{"formula": "polar orthorhombic (Pca21) Hf0.5Zr0.5O2 with Y on 6.25% of the cation sites and compensating vacancies on 1.56% of the O sites", "case": "stress-free, one quasi-random Hf15Zr15Y2O63 cell, uniform polarization reversal with oxygen crossing the cation planes, through Pbcm", "xc": "r2SCAN+rVV10", "remark": "this method missed its lab check; real films switch at far lower fields", "intrinsic Ec from the steepest slope of the path (forward) [MV/cm]": 17.2, "Ec (intrinsic, max. path slope, backward) [MV/cm]": 15.9}
{"formula": "polar orthorhombic (Pca21) Hf0.5Zr0.5O2 with Mg on 3.12% of the cation sites and compensating vacancies on 1.56% of the O sites", "case": "(111) film at +2% biaxial strain, one quasi-random Zr16Hf15MgO63 cell, uniform polarization reversal with oxygen crossing the cation planes, through Pbcm", "xc": "r²SCAN", "remark": "the same calculation in r2SCAN+rVV10 missed its lab check; real films switch at far lower fields", "intrinsic Ec from the steepest slope of the path (forward) [MV/cm]": 17.5, "Ec (intrinsic, max. path slope, backward) [MV/cm]": 16.6}
{"formula": "HfO₂ (Pca2₁)", "case": "biaxial strain +2% in the (011) film plane, domain-wall-free switching along the path that swaps polar and spacer layers", "xc": "LDA", "remark": "the same calculation in r2SCAN+rVV10 missed its lab check; real films switch at far lower fields", "intrinsic Ec from the steepest slope of the path (forward) [MV/cm]": 18.3, "Ec (intrinsic, max. path slope, backward) [MV/cm]": 18.3}
{"formula": "wurtzite AlN with Sc on 41.7% of the cation sites, with the dopants filling whole columns along c", "case": "stress-free, Al28Sc20N48 cell, uniform polarization reversal through the layered hexagonal structure", "xc": "LDA", "remark": "the same calculation in r2SCAN+rVV10 missed its lab check; real films switch at far lower fields", "intrinsic Ec from the steepest slope of the path (forward) [MV/cm]": 6.3, "Ec (intrinsic, max. path slope, backward) [MV/cm]": 6.3}
{"formula": "Sb-doped polar orthorhombic ZrO₂ (Pca2₁) with Sb on 18.8% of cation sites and charge-compensating vacancies on 4.69% of O sites", "case": "no applied stress, one quasirandom Zr₂₆Sb₆O₆₁ supercell, single-domain homogeneous reversal, Pbcm-mediated, O crossing from one side of the cation planes to the other", "xc": "r2SCAN+rVV10", "remark": "this method missed its lab check; real films switch at far lower fields", "intrinsic Ec from the steepest slope of the path (forward) [MV/cm]": 16.8, "Ec (intrinsic, max. path slope, backward) [MV/cm]": 9.7}
{"formula": "wurtzite AlN doped with 8.33% Yb on the cation sites", "case": "zero pressure, single Al₄₄Yb₄N₄₈ SQS realization, uniform (no nucleation or domain walls) switching through the layered hexagonal structure", "xc": "r²SCAN", "remark": "the same calculation in r2SCAN+rVV10 missed its lab check; real films switch at far lower fields", "intrinsic Ec from the steepest slope of the path (forward) [MV/cm]": 29.1, "Ec (intrinsic, max. path slope, backward) [MV/cm]": 29.1}
{"formula": "polar o-Hf₀.₅Zr₀.₅O₂ with 3.12% of the cations replaced by Si", "case": "stress-free, single Zr₁₆Hf₁₅SiO₆₄ special quasirandom structure, collective polarization reversal through the nonpolar tetragonal intermediate", "xc": "r²SCAN", "remark": "the same calculation in r2SCAN+rVV10 missed its lab check; real films switch at far lower fields", "intrinsic Ec from the steepest slope of the path (forward) [MV/cm]": 8.9, "Ec (intrinsic, max. path slope, backward) [MV/cm]": 7.9}
{"formula": "wurtzite AlN with Sc on 16.7% of the cation sites", "case": "(0001) film at -1% biaxial strain, one quasi-random Al40Sc8N48 cell, uniform polarization reversal through the layered hexagonal structure", "xc": "LDA", "remark": "the same calculation in r2SCAN+rVV10 missed its lab check; real films switch at far lower fields", "intrinsic Ec from the steepest slope of the path (forward) [MV/cm]": 33.1, "Ec (intrinsic, max. path slope, backward) [MV/cm]": 33.2}
{"formula": "ZrO₂ (Pca2₁)", "case": "stress-free, uniform polarization reversal through the tetragonal structure", "xc": "r2SCAN+rVV10", "remark": "this method missed its lab check; real films switch at far lower fields", "intrinsic Ec from the steepest slope of the path (forward) [MV/cm]": 10.9, "Ec (intrinsic, max. path slope, backward) [MV/cm]": 11.0}
{"formula": "polar orthorhombic (Pca21) Hf0.5Zr0.5O2 with Al on 6.25% of the cation sites, compensating vacancies on 1.56% of the O sites and uncompensated vacancies on 3.12% of the O sites", "case": "stress-free, one quasi-random Hf15Zr15Al2O61 cell, uniform polarization reversal with oxygen crossing the cation planes, through Pbcm", "xc": "LDA", "remark": "the same calculation in r2SCAN+rVV10 missed its lab check; real films switch at far lower fields", "intrinsic Ec from the steepest slope of the path (forward) [MV/cm]": 18.3, "Ec (intrinsic, max. path slope, backward) [MV/cm]": 14.7}
{"formula": "polar orthorhombic (Pca21) Hf0.5Zr0.5O2 with Gd on 6.25% of the cation sites and compensating vacancies on 1.56% of the O sites", "case": "(111) film at +1% biaxial strain, one quasi-random Hf15Zr15Gd2O63 cell, uniform polarization reversal with oxygen crossing the cation planes, through Pbcm", "xc": "PBEsol", "remark": "the same calculation in r2SCAN+rVV10 missed its lab check; real films switch at far lower fields", "intrinsic Ec from the steepest slope of the path (forward) [MV/cm]": 18.1, "Ec (intrinsic, max. path slope, backward) [MV/cm]": 17.2}
{"formula": "polar o-ZrO₂ co-doped with cation-site Ta (3.12%) and anion-site N (1.56%)", "case": "no applied stress, one quasirandom Zr₃₁TaO₆₃N supercell, single-domain homogeneous reversal, Pbcm-mediated, O crossing from one side of the cation planes to the other", "xc": "r²SCAN", "remark": "the same calculation in r2SCAN+rVV10 missed its lab check; real films switch at far lower fields", "intrinsic Ec from the steepest slope of the path (forward) [MV/cm]": 14.7, "Ec (intrinsic, max. path slope, backward) [MV/cm]": 14.4}
{"formula": "polar orthorhombic (Pca21) ZrO2 with Si on 6.25% of the cation sites", "case": "(111) film at +1% biaxial strain, one quasi-random Zr30Si2O64 cell, uniform polarization reversal with the polar and spacer layers swapping roles", "xc": "PBEsol", "remark": "the same calculation in r2SCAN+rVV10 missed its lab check; the polar phase is strongly distorted; real films switch at far lower fields", "intrinsic Ec from the steepest slope of the path (forward) [MV/cm]": 7.0, "Ec (intrinsic, max. path slope, backward) [MV/cm]": 17.5}
{"formula": "cation-codoped polar orthorhombic ZrO₂ containing Gd (12.5% of cation sites) and Ta (12.5% of cation sites)", "case": "no applied stress, one quasirandom Zr₂₄Gd₄Ta₄O₆₄ supercell, single-domain homogeneous reversal, Pbcm-mediated, O crossing from one side of the cation planes to the other", "xc": "r²SCAN", "remark": "the same calculation in r2SCAN+rVV10 missed its lab check; real films switch at far lower fields", "intrinsic Ec from the steepest slope of the path (forward) [MV/cm]": 14.1, "Ec (intrinsic, max. path slope, backward) [MV/cm]": 14.7}
{"formula": "polar o-Hf₀.₅Zr₀.₅O₂ with 6.25% of the cations replaced by Ge", "case": "(001) film, +1% biaxial strain, Hf₁₅Zr₁₅Ge₂O₆₄ SQS cell, homogeneous polarization switching via Pbcm with O crossing the cation planes", "xc": "r2SCAN+rVV10", "remark": "this method missed its lab check; real films switch at far lower fields", "intrinsic Ec from the steepest slope of the path (forward) [MV/cm]": 19.5, "Ec (intrinsic, max. path slope, backward) [MV/cm]": 19.4}
{"formula": "polar orthorhombic (Pca21) HfO2 with Si on 6.25% of the cation sites and uncompensated vacancies on 3.12% of the O sites", "case": "stress-free, one quasi-random Hf30Si2O62 cell, uniform polarization reversal with oxygen crossing the cation planes, through Pbcm", "xc": "PBEsol", "remark": "the same calculation in r2SCAN+rVV10 missed its lab check; real films switch at far lower fields", "intrinsic Ec from the steepest slope of the path (forward) [MV/cm]": 32.6, "Ec (intrinsic, max. path slope, backward) [MV/cm]": 21.0}
{"formula": "cation-codoped polar orthorhombic Hf₀.₅Zr₀.₅O₂ containing Sc (12.5% of cation sites) and Ta (12.5% of cation sites)", "case": "unstressed, a single quasi-random Hf₁₂Zr₁₂Sc₄Ta₄O₆₄ supercell, uniform P reversal in which polar and spacer layers trade places", "xc": "LDA", "remark": "the same calculation in r2SCAN+rVV10 missed its lab check; another path to the same state is lower; real films switch at far lower fields", "intrinsic Ec from the steepest slope of the path (forward) [MV/cm]": 19.0, "Ec (intrinsic, max. path slope, backward) [MV/cm]": 18.0}
{"formula": "wurtzite GaN with Sc on 25% of the cation sites", "case": "(0001) film at +3% biaxial strain, one quasi-random Ga36Sc12N48 cell, uniform polarization reversal through the layered hexagonal structure", "xc": "PBEsol", "remark": "the same calculation in r2SCAN+rVV10 missed its lab check; real films switch at far lower fields", "intrinsic Ec from the steepest slope of the path (forward) [MV/cm]": 19.2, "Ec (intrinsic, max. path slope, backward) [MV/cm]": 19.0}
{"formula": "Pca21-phase ZrO₂ with silicon on 6.25% of its cation sites and charge-uncompensated vacancies on 1.56% of its O sites", "case": "unstressed, a single quasi-random Zr₃₀Si₂O₆₃ supercell, uniform P reversal in which polar and spacer layers trade places", "xc": "r²SCAN", "remark": "the same calculation in r2SCAN+rVV10 missed its lab check; real films switch at far lower fields", "intrinsic Ec from the steepest slope of the path (forward) [MV/cm]": 24.0, "Ec (intrinsic, max. path slope, backward) [MV/cm]": 5.4}
{"formula": "Y-doped polar orthorhombic Hf₀.₅Zr₀.₅O₂ (Pca2₁) with Y on 6.25% of cation sites and charge-compensating vacancies on 1.56% of O sites", "case": "(111) film, -2% biaxial strain, Hf₁₅Zr₁₅Y₂O₆₃ SQS cell, homogeneous polarization switching via the tetragonal phase", "xc": "LDA", "remark": "the same calculation in r2SCAN+rVV10 missed its lab check; real films switch at far lower fields", "intrinsic Ec from the steepest slope of the path (forward) [MV/cm]": 8.1, "Ec (intrinsic, max. path slope, backward) [MV/cm]": 6.8}
{"formula": "wurtzite Ga₀.₇₅Sc₀.₂₅N doped with 2.08% La on the cation sites", "case": "zero pressure, single Ga₃₅Sc₁₂LaN₄₈ SQS realization, uniform (no nucleation or domain walls) switching through the layered hexagonal structure", "xc": "LDA", "remark": "the same calculation in r2SCAN+rVV10 missed its lab check; real films switch at far lower fields", "intrinsic Ec from the steepest slope of the path (forward) [MV/cm]": 24.5, "Ec (intrinsic, max. path slope, backward) [MV/cm]": 24.3}
{"formula": "Er-doped polar orthorhombic ZrO₂ (Pca2₁) with Er on 6.25% of cation sites and charge-compensating vacancies on 1.56% of O sites", "case": "no applied stress, one quasirandom Zr₃₀Er₂O₆₃ supercell, single-domain homogeneous reversal, Pbcm-mediated, O crossing from one side of the cation planes to the other", "xc": "r²SCAN", "remark": "the same calculation in r2SCAN+rVV10 missed its lab check; real films switch at far lower fields", "intrinsic Ec from the steepest slope of the path (forward) [MV/cm]": 16.1, "Ec (intrinsic, max. path slope, backward) [MV/cm]": 15.0}
{"formula": "cation-codoped polar orthorhombic HfO₂ containing La (6.25% of cation sites) and W (3.12% of cation sites)", "case": "unstressed, a single quasi-random Hf₂₉La₂WO₆₄ supercell, uniform P reversal in which polar and spacer layers trade places", "xc": "r²SCAN", "remark": "the same calculation in r2SCAN+rVV10 missed its lab check; another path to the same state is lower; real films switch at far lower fields", "intrinsic Ec from the steepest slope of the path (forward) [MV/cm]": 14.6, "Ec (intrinsic, max. path slope, backward) [MV/cm]": 9.8}
{"formula": "polar orthorhombic (Pca21) Hf0.5Zr0.5O2 with Yb on 12.5% of the cation sites and compensating vacancies on 3.12% of the O sites", "case": "stress-free, one quasi-random Hf14Zr14Yb4O62 cell, uniform polarization reversal with oxygen crossing the cation planes, through Pbcm", "xc": "LDA", "remark": "the same calculation in r2SCAN+rVV10 missed its lab check; real films switch at far lower fields", "intrinsic Ec from the steepest slope of the path (forward) [MV/cm]": 25.5, "Ec (intrinsic, max. path slope, backward) [MV/cm]": 28.0}